In2Al4N3P3 in P1
functional: r2SCAN+SOC
density of states within about 0.4 eV of the Fermi level: 0.084 states/eV per atom

IrRuCaSi₂ in I4̄m2, neutral calcium vacancy (VCa), 25-site supercell
functional: HSE
density of states within about 0.4 eV of the Fermi level: 0.315 states/eV per atom

Rh₆LaGe₄ in P6̄m2
functional: rev-vdW-DF2
density of states within about 0.4 eV of the Fermi level: 0.423 states/eV per atom

Zr₂HfCN₂ in I4/mmm, phosphorus incorporated on the carbon sublattice (PC), 1 out of 5
functional: LAK
density of states within about 0.4 eV of the Fermi level: 0.276 states/eV per atom

W₂TaS₅Se in Cm, phosphorus incorporated on the sulfur sublattice (PS) (site 3 of 3), dopant: P, 20%
functional: r2SCAN+D3(BJ)
density of states within about 0.4 eV of the Fermi level: 0.504 states/eV per atom

ScTe in P6₃/mmc, selenium incorporated on the tellurium sublattice (SeTe) (site 2 of 2), 1 out of 16
functional: r2SCAN+D3(BJ)
density of states within about 0.4 eV of the Fermi level: 0.644 states/eV per atom

PdWP2 in P63/mmc, Se substituting for P, 1 in 16
functional: SG4
density of states within about 0.4 eV of the Fermi level: 0.290 states/eV per atom

Mg6CuGa2 in P-62m
functional: r²SCAN
density of states within about 0.4 eV of the Fermi level: 0.357 states/eV per atom

SrIr2B2 in Fddd, neutral Ir vacancy, 30-atom cell
functional: r2SCAN+SOC
density of states within about 0.4 eV of the Fermi level: 0.227 states/eV per atom

corundum-type V₂O₃ in R3̄c, lithium incorporated on the vanadium sublattice (Li_V), 1 out of 16
functional: GAM
density of states within about 0.4 eV of the Fermi level: 0.644 states/eV per atom
spin polarisation near the Fermi level: 99.19 %
net spin moment of the cell: 28 μB
largest spin moment on one atom: 1.959 μB

Ni₃₅Si in P6̄m2
functional: r²SCAN
density of states within about 0.4 eV of the Fermi level: 1.381 states/eV per atom
spin polarisation near the Fermi level: -75.12 %
largest spin moment on one atom: 0.702 μB

Zr₃HfSe₆Te₂ in P3m1, antimony incorporated on the selenium sublattice (SbSe) (site 2 of 6), 1 out of 24
functional: r2SCAN+D3(BJ)+SOC
density of states within about 0.4 eV of the Fermi level: 0.185 states/eV per atom

GaFe in R3̄m, osmium incorporated on the iron sublattice (OsFe) (site 2 of 3), 1 out of 13
functional: HSE
density of states within about 0.4 eV of the Fermi level: 0.264 states/eV per atom
spin polarisation near the Fermi level: -47.31 %
net spin moment of the cell: 30.92 μB
largest spin moment on one atom: 2.968 μB

Zr₂Hf₅C₃N₄ in Cm
functional: HISS
density of states within about 0.4 eV of the Fermi level: 0.185 states/eV per atom

WV2O6 in P42/mnm, Se substituting for V, 1 in 8
functional: GGA-PBEsol
remark: doubtful: the cell isn't fully relaxed
density of states within about 0.4 eV of the Fermi level: 0.463 states/eV per atom
spin polarisation near the Fermi level: 46.35 %
net spin moment of the cell: 11.22 μB
largest spin moment on one atom: 1.368 μB

Rh₂FeHf₃ in P4/mmm, silver incorporated on the rhodium sublattice (AgRh), 1 out of 8
functional: GGA-PBEsol
density of states within about 0.4 eV of the Fermi level: 0.772 states/eV per atom
spin polarisation near the Fermi level: 11.18 %
largest spin moment on one atom: 0.787 μB

NiFe₇ in I4/mmm, neutral iron vacancy (VFe) (site 1 of 3), 32-site supercell
functional: r2SCAN+rVV10
density of states within about 0.4 eV of the Fermi level: 0.544 states/eV per atom
spin polarisation near the Fermi level: -52.11 %
net spin moment of the cell: 77.59 μB
largest spin moment on one atom: 2.997 μB

Ti6CuAl in P-6m2, neutral Ti interstitial, 24-atom cell
functional: r2SCAN-L
density of states within about 0.4 eV of the Fermi level: 1.173 states/eV per atom

Bi₈Ni₃Y₄ in P4̄m2, neutral nickel vacancy (VNi) (site 3 of 3), 30-site supercell
functional: LDA
density of states within about 0.4 eV of the Fermi level: 0.589 states/eV per atom

InIr₄Ti₃ in P4/mmm, lead incorporated on the indium sublattice (PbIn), 1 out of 4
functional: r²SCAN
density of states within about 0.4 eV of the Fermi level: 0.613 states/eV per atom

CaRhN in P42/mmc
functional: r²SCAN
density of states within about 0.4 eV of the Fermi level: 0.390 states/eV per atom

Nb6Se3S in Amm2
functional: rev-vdW-DF2
density of states within about 0.4 eV of the Fermi level: 0.541 states/eV per atom
energy of mixing from Nb3Se2 and Nb3S2 in the I4/mmm structure: 2.848 meV/atom

Ti₇HfN₄ in Imm2, neutral nitrogen vacancy (VN) (site 3 of 3), 36-site supercell
functional: HSE
density of states within about 0.4 eV of the Fermi level: 0.382 states/eV per atom

Al₃Ru₂ in I4/mmm, lithium incorporated on the aluminum sublattice (LiAl) (next to 6 Al and 8 Ru), 1 out of 15
functional: r2SCAN-L
density of states within about 0.4 eV of the Fermi level: 0.451 states/eV per atom